Relaxed structures from a DFT study of AlH3(N(CH3)3) adsorbed on Al-terminated γ-TiAl(110) precovered with 8.8 Cl per nm²

They can include metastable forms and reference structures, such as a clean host or a free molecule. Learned potentials proposed many of the starting structures, and made any amorphous part.

A slab (Al49C3Cl12H12NTi36), relaxed in rev-vdW-DF2 with the first 48 atoms held:
113
Lattice="12.1905 0 0 -4.0635 11.2331 0 0 0 30" pbc="T T F"
Al 0 1.404 6
Al 4.064 1.404 6
Al 8.127 1.404 6
Al 0 4.212 6
Al 4.064 4.212 6
Al 8.127 4.212 6
Al 0 7.021 6
Al 4.064 7.021 6
Al 8.127 7.021 6
Al 0 9.829 6
Al 4.064 9.829 6
Al 8.127 9.829 6
Ti 2.032 0 7.404
Ti 6.095 0 7.404
Ti 10.159 0 7.404
Ti 2.032 2.808 7.404
Ti 6.095 2.808 7.404
Ti 10.159 2.808 7.404
Ti -2.032 5.617 7.404
Ti 2.032 5.617 7.404
Ti 6.095 5.617 7.404
Ti -2.032 8.425 7.404
Ti 2.032 8.425 7.404
Ti 6.095 8.425 7.404
Al 0 1.404 8.808
Al 4.064 1.404 8.808
Al 8.127 1.404 8.808
Al 0 4.212 8.808
Al 4.064 4.212 8.808
Al 8.127 4.212 8.808
Al 0 7.021 8.808
Al 4.064 7.021 8.808
Al 8.127 7.021 8.808
Al 0 9.829 8.808
Al 4.064 9.829 8.808
Al 8.127 9.829 8.808
Ti 2.032 0 10.212
Ti 6.095 0 10.212
Ti 10.159 0 10.212
Ti 2.032 2.808 10.212
Ti 6.095 2.808 10.212
Ti 10.159 2.808 10.212
Ti -2.032 5.617 10.212
Ti 2.032 5.617 10.212
Ti 6.095 5.617 10.212
Ti -2.032 8.425 10.212
Ti 2.032 8.425 10.212
Ti 6.095 8.425 10.212
Al 8.126 1.43 11.555
Al 4.06 4.177 11.642
Al 8.102 4.233 11.576
Al 4.09 7 11.577
Al 8.131 7.057 11.64
Al 4.065 9.805 11.555
Al 0.002 1.428 11.713
Al 4.04 1.392 11.694
Al -0.025 4.241 11.709
Al 0.025 6.994 11.71
Al -0.001 9.807 11.713
Al 8.152 9.843 11.691
Ti 6.213 0.007 12.906
Ti 6.1 2.812 12.947
Ti 6.092 8.423 12.946
Ti 5.979 11.229 12.903
Ti 10.066 2.878 13.013
Ti 2.2 5.627 13.023
Ti 6.099 5.618 13.015
Ti 9.989 5.61 13.023
Ti 2.128 8.359 13.018
Ti 2.032 0.002 13.114
Ti 1.997 2.85 13.062
Ti -1.998 8.385 13.058
Al 8.084 1.394 14.393
Al 4.203 7.02 14.449
Al 4.116 9.84 14.393
Al 7.992 4.216 14.455
Al 4.764 1.39 14.701
Al 7.438 9.848 14.692
Al 11.074 1.316 14.871
Al 4.936 4.224 14.924
Al 7.261 7.013 14.922
Al 1.149 9.924 14.894
Cl 1.416 4.433 15.015
Cl -1.408 6.801 15.016
Cl 2.387 1.497 15.106
Cl -2.368 9.736 15.102
Al -1.166 3.996 15.155
Al 1.162 7.241 15.157
Cl 7.862 2.7 16.366
Cl 4.324 8.547 16.381
Cl 11.462 0.067 16.727
Cl 0.76 11.168 16.749
Cl 4.378 4.204 16.991
Cl 7.818 7.048 16.992
Cl -1.149 4.149 17.271
Cl 1.151 7.06 17.276
H 4.072 10.909 17.869
H 8.945 1.08 18.653
C 8.138 0.342 18.75
H 7.178 0.873 18.811
H 5.614 9.392 19.09
H 3.15 9.113 19.311
H 6.383 10.839 19.836
C 5.582 10.096 19.94
N 4.278 10.797 19.989
C 3.18 9.817 20.16
H 2.226 10.355 20.227
H 5.728 9.544 20.877
H 9.561 1.85 21.08
H 3.339 9.259 21.091
H 6.857 1.511 21.389
Al 8.342 0.912 21.563
H 4.55 11.151 22.794

A slab (Al48Cl12Ti36), relaxed in rev-vdW-DF2 with the first 48 atoms held:
96
Lattice="12.1905 0 0 -4.0635 11.2331 0 0 0 30" pbc="T T F"
Al 0 1.404 6
Al 4.064 1.404 6
Al 8.127 1.404 6
Al 0 4.212 6
Al 4.064 4.212 6
Al 8.127 4.212 6
Al 0 7.021 6
Al 4.064 7.021 6
Al 8.127 7.021 6
Al 0 9.829 6
Al 4.064 9.829 6
Al 8.127 9.829 6
Ti 2.032 0 7.404
Ti 6.095 0 7.404
Ti 10.159 0 7.404
Ti 2.032 2.808 7.404
Ti 6.095 2.808 7.404
Ti 10.159 2.808 7.404
Ti -2.032 5.617 7.404
Ti 2.032 5.617 7.404
Ti 6.095 5.617 7.404
Ti -2.032 8.425 7.404
Ti 2.032 8.425 7.404
Ti 6.095 8.425 7.404
Al 0 1.404 8.808
Al 4.064 1.404 8.808
Al 8.127 1.404 8.808
Al 0 4.212 8.808
Al 4.064 4.212 8.808
Al 8.127 4.212 8.808
Al 0 7.021 8.808
Al 4.064 7.021 8.808
Al 8.127 7.021 8.808
Al 0 9.829 8.808
Al 4.064 9.829 8.808
Al 8.127 9.829 8.808
Ti 2.032 0 10.212
Ti 6.095 0 10.212
Ti 10.159 0 10.212
Ti 2.032 2.808 10.212
Ti 6.095 2.808 10.212
Ti 10.159 2.808 10.212
Ti -2.032 5.617 10.212
Ti 2.032 5.617 10.212
Ti 6.095 5.617 10.212
Ti -2.032 8.425 10.212
Ti 2.032 8.425 10.212
Ti 6.095 8.425 10.212
Al 8.123 1.4 11.575
Al 4.062 4.189 11.595
Al 8.121 4.239 11.555
Al 4.063 7.015 11.579
Al 4.055 9.822 11.58
Al -0.005 1.406 11.726
Al 4.039 1.398 11.662
Al -0.032 4.205 11.708
Al 0.026 6.976 11.683
Al 8.145 7.073 11.653
Al 0.008 9.811 11.682
Al 8.148 9.839 11.722
Ti 6.175 2.842 12.873
Ti 10.051 5.576 12.947
Ti 6.093 5.682 12.939
Ti 6.134 0.038 12.99
Ti 2.184 5.582 13.048
Ti -1.936 8.361 13.043
Ti 2.087 8.364 13.03
Ti 5.996 8.426 12.966
Ti 5.992 11.225 13.039
Ti 10.004 2.817 13.095
Ti 2.017 2.865 13.074
Ti -1.994 11.21 13.07
Al 4.004 9.824 14.295
Al 7.916 1.42 14.438
Al 4.395 4.247 14.358
Al 7.983 4.232 14.397
Al 4.045 7.032 14.455
Al 0.517 9.889 14.529
Al 4.651 1.465 14.674
Cl 2.204 1.482 15.045
Cl -1.555 6.696 15.029
Al 7.076 10.024 15.046
Al -1.152 4.032 15.136
Cl 1.239 4.463 15.097
Al 1.1 7.288 15.139
Cl -1.78 9.732 15.127
Al 10.472 1.417 15.342
Al 6.582 6.525 15.413
Cl 4.603 3.048 16.439
Cl 7.695 8.304 16.449
Cl 8.509 1.361 16.721
Cl 7.717 4.974 16.665
Cl 4.696 6.802 16.766
Cl 11.753 0.29 16.87
Cl -1.2 4.047 17.294
Cl 1.061 7.223 17.268
